First-principles data

The (100) face of BaMg2AuAg (I4mm) (8.9 Å thin film) was studied in PBEsol+D3(BJ) (remark: doubtful: it includes the strain energy of another functional's geometry), where its specific surface energy equals 1.06 J m⁻². Ag substituting for Au (site 1 of 3) in Sr2MgAu4Ge3 (P-4m2) (1 in 16) was studied in TM (remark: doubtful: it includes the strain energy of another functional's geometry), where its substitution energy E_sub equals 0.26 eV. Within r2SCAN+rVV10, the (010) face of VCoGe (Pnma) (7.3 Å thin film) is found to have an electronic density of states near the Fermi level (within about 0.2 eV) of 0.886 states/eV per atom. The (100) surface of LaRhAsF (P4/nmm) (12.0 Å film) was studied in DFT-r2SCAN, where its specific surface energy equals 1.03 J m⁻². Sc4Sn2S7N (Immm) (dopants far apart) was studied in DFT-PBEsol (remark: doubtful: the average over energy may be far from the value at the Fermi level itself, and can even change the other way), where its electronic density of states near the Fermi level (within about 0.4 eV) equals 0.260 states/eV per atom. Within DFT-PBEsol, WRu2Al (Fm-3m) is found to have a lowest zone-center optical phonon frequency (negative if imaginary) of 146.7 cm-1. Within r2SCAN+rVV10, a neutral Se vacancy (site 2 of 3) in Cd7Se5Te2 (I-4m2) (28-atom cell, from the pure elements) (remark: doubtful: it includes the strain energy of another functional's geometry) is found to have a formation energy of 3.09 eV. Ti substituting for Al (next to 6 Al and 6 Co) in Co2Al5 (P63/mmc) (1 in 20) was studied in DFT (LDA), where its electronic density of states near the Fermi level (within about 0.4 eV) equals 0.316 states/eV per atom.